{"compound": "CdN3O6Tl", "space_group": "R3, No. 146", "system": "Tl vacancy, in equilibrium with the host's decomposition products", "method": "r2SCAN with HSE06 band edges", "remark": "further charges may be stable", "formation energy with Fermi level in mid gap [eV]": 0.27}
{"compound": "m-O2Zr", "system": "La at the Zr position next to Ti at the Zr position", "method": "r²SCAN", "remark": "the host may rearrange around La_Zr–Ti_Zr(+1)", "binding energy (positive if they attract) (La_Zr(0) + Ti_Zr(+1) → La_Zr–Ti_Zr(+1)) [eV]": 0.55}
{"compound": "Li2O2", "space_group": "C2/m, No. 12", "system": "S at the O position", "method": "r2SCAN with HSE06 band edges", "remark": "further charges may be stable", "transition level above valence band (+1/0) [eV]": 1.88, "transition level below conduction band (+1/0) [eV]": 3.02}
{"compound": "Ag2Al2TeSe3", "space_group": "C2", "system": "(20-1) surface, ending in Ag over Se, from the bulk band edges", "method": "HSE06", "ionization potential [eV]": 6.0}